DFT results

At the r2SCAN level, Re$_{2}$PtC (R-3m) shows a density of 19.23 g/cm³, an energy above competing phases of 132 meV/atom, a cohesive energy of 7.15 eV/atom and a states at Fermi level of 0.57 per eV per atom.
According to r²SCAN+rVV10, CsSbH$_{2}$ (Amm2) has a density of 4.00 g/cm³, an energy above competing phases of 101 meV/atom and a cohesive energy of 2.27 eV/atom.
According to r2SCAN, Ga5V4O16(PO4)·H2O (P1) has a density of 2.73 g/cm³, an energy above competing phases of 41 meV/atom and a cohesive energy of 5.22 eV/atom.
At the r²SCAN+rVV10 level, Ca$_{6}$N$_{2}$Te$_{3}$ (R-3c) shows a density of 4.00 g/cm³, an energy above competing phases of -76 meV/atom and a cohesive energy of 4.34 eV/atom.
At the r2SCAN level, Cu$_{2}$WMoO$_{8}$ (P1) shows a density of 6.65 g/cm³, an energy above competing phases of 2 meV/atom and a cohesive energy of 5.40 eV/atom.
At the r2SCAN level, NpB6O12 (R-3) shows a density of 3.81 g/cm³, an energy above competing phases of 78 meV/atom and a cohesive energy of 6.54 eV/atom.
At the r²SCAN+rVV10 level, zinc titanium nitride (P2$_{1}$) shows a density of 4.92 g/cm³, an energy above competing phases of 35 meV/atom and a cohesive energy of 5.12 eV/atom.
According to r2SCAN, Sc$_{4}$SeS$_{4}$ (C2/m) has a density of 3.52 g/cm³, an energy above competing phases of 43 meV/atom, a cohesive energy of 5.51 eV/atom and a states at Fermi level of 0.44 per eV per atom.
At the r²SCAN+rVV10 level, Ti$_{2}$VO$_{6}$ (C2/m) shows a density of 4.01 g/cm³, an energy above competing phases of 36 meV/atom and a cohesive energy of 6.65 eV/atom.
According to r2SCAN, Ti$_{2}$O$_{2}$(SO$_{4}$)(OH)$_{2}$·2H$_{2}$O (C2/c) has a density of 2.36 g/cm³, an energy above competing phases of 81 meV/atom and a cohesive energy of 4.65 eV/atom.
At the PBEsol level, LiPt$_{5}$Cu$_{3}$ (P-3m1) shows a density of 15.95 g/cm³, an energy above competing phases of 32 meV/atom and a states at Fermi level of 0.57 per eV per atom.
At the r²SCAN+rVV10 level, PbYIO$_{6}$ (P-31c) shows a density of 6.30 g/cm³, an energy above competing phases of 56 meV/atom and a cohesive energy of 4.50 eV/atom.
At the r2SCAN level, Fe$_{3}$CrN$_{4}$ (P-4m2) shows a density of 5.27 g/cm³, an energy above competing phases of 46 meV/atom, a cohesive energy of 4.86 eV/atom and a states at Fermi level of 0.16 per eV per atom.
According to r2SCAN, SmGaN (P4/nmm) has a density of 7.95 g/cm³, an energy above competing phases of 85 meV/atom and a states at Fermi level of 0.24 per eV per atom.
At the r²SCAN+rVV10 level, CsHf$_{12}$B$_{16}$Sb$_{8}$ (P-3m1) shows a density of 8.81 g/cm³, an energy above competing phases of 86 meV/atom, a cohesive energy of 6.33 eV/atom and a states at Fermi level of 0.22 per eV per atom.
According to r²SCAN+rVV10, silicon(IV) selenide (I-42d) has a density of 4.03 g/cm³, an energy above competing phases of -500 meV/atom and a cohesive energy of 3.91 eV/atom. Experiment gives SiSe2 (Ibam) a density of 3.65 g/cm³. Experiment gives SiSe2 (phase not stated) a cohesive energy of 3.61 eV per atom (heats of formation).
According to r2SCAN, Ni$_{2}$RhGe$_{3}$ (Cmmm) has a density of 8.24 g/cm³, an energy above competing phases of 89 meV/atom, a cohesive energy of 4.66 eV/atom and a states at Fermi level of 0.46 per eV per atom.
According to r2SCAN, lanthanum(III) phosphate (P2$_{1}$/c) has a density of 5.03 g/cm³, an energy above competing phases of -179 meV/atom and a cohesive energy of 6.41 eV/atom. Experimentally, it has a density of 5.08 g/cm³ (monazite, calculated from cell).
According to r2SCAN, LaPd$_{3}$Ga$_{8}$ (Pm-3m) has a density of 7.49 g/cm³, an energy above competing phases of 233 meV/atom, a cohesive energy of 3.61 eV/atom and a states at Fermi level of 0.35 per eV per atom.
At the r2SCAN level, WRe$_{7}$ (Fm-3m) shows a density of 20.73 g/cm³, an energy above competing phases of 113 meV/atom, a cohesive energy of 7.36 eV/atom and a states at Fermi level of 0.72 per eV per atom.
According to r2SCAN, BiGaWO₆ (P31c, No. 159) has a density of 7.95 g/cm³, an energy above competing phases of 53 meV/atom and a cohesive energy of 5.31 eV/atom.
According to r2SCAN, ZrAs2 (P-3m1) has a density of 5.88 g/cm³, a cohesive energy of 4.15 eV/atom and a states at Fermi level of 0.747 per eV per atom.
According to r2SCAN, W$_{2}$GaB$_{2}$ (Pmmn) has a density of 13.75 g/cm³, an energy above competing phases of 75 meV/atom, a cohesive energy of 6.46 eV/atom and a states at Fermi level of 0.19 per eV per atom.
At the r2SCAN level, Fe$_{2}$MnSi (Fm-3m) shows a density of 7.50 g/cm³, an energy above competing phases of 85 meV/atom, a cohesive energy of 4.49 eV/atom and a states at Fermi level of 0.58 per eV per atom.
At the r2SCAN level, ScHfSi4 (Amm2) shows a density of 5.64 g/cm³, an energy above competing phases of 22 meV/atom, a cohesive energy of 5.40 eV/atom and a states at Fermi level of 0.25 per eV per atom.
At the optB86b-vdW level, AgBi (Pmma) shows a density of 10.72 g/cm³, an energy above competing phases of 64 meV/atom and a states at Fermi level of 0.38 per eV per atom.
At the r2SCAN level, LuTiSi (P4/nmm) shows a density of 7.14 g/cm³, an energy above competing phases of -30 meV/atom, a cohesive energy of 5.29 eV/atom and a states at Fermi level of 0.44 per eV per atom.
At the r²SCAN+rVV10 level, W$_{18}$MoS$_{35}$ (P3m1) shows a density of 7.76 g/cm³, an energy above competing phases of 73 meV/atom and a cohesive energy of 5.73 eV/atom.
At the r2SCAN level, warwickite-type MgInBO$_{4}$ shows a density of 5.07 g/cm³, an energy above competing phases of 6 meV/atom and a cohesive energy of 5.58 eV/atom.
According to r2SCAN, KNa$_{7}$GdGa$_{5}$Ge$_{6}$O$_{24}$(BH$_{4}$)$_{2}$ (P1) has a density of 3.28 g/cm³, an energy above competing phases of 111 meV/atom and a cohesive energy of 4.47 eV/atom.
According to r2SCAN, PdBi2 (I4/mmm) has a density of 11.50 g/cm³, an energy above competing phases of 63 meV/atom, a cohesive energy of 3.04 eV/atom and a states at Fermi level of 0.43 per eV per atom. Experiment gives it a density of 11.87 g/cm³ (β, X-ray density).
At the r2SCAN level, Ta$_{14}$NbSn (Cmmm) shows a density of 15.66 g/cm³, an energy above competing phases of 43 meV/atom, a cohesive energy of 7.58 eV/atom and a states at Fermi level of 1.12 per eV per atom.